We ran HSE06 on an O vacancy with added N near the interface of amorphous Al2O3 on amorphous InGa3Zn2O8 (4.9 Å into the amorphous InGa3Zn2O8 from interface 1) (remark: one site in one model; shallow levels aren't counted; the defect moves or rebonds away from this site; a nearby site is lower; a lower state of another sort isn't counted; includes a wider rearrangement of the stack; a more oxidized form may be more stable; its depth differs with its charge) and found that its preferred charge state for a Fermi level at the valence band top of amorphous InGa3Zn2O8 is 5 e.